When AgHZnP2O7 in P-1 is calculated with HSE06@PBE, the computed energy gap is 4.4 eV.